First-principles data

Calculations on H|Ge1Si1|F at +1% strain with 6×10¹² holes per cm² with LDA (rigid bands) yield a ΔEg (Stark) of -7 meV.